Simulation summary

manganese arsenide (Mn$_{3}$As) (Cmcm) was studied in DFT (r2SCAN), where its magnetic moment equals 0.00 μB/atom.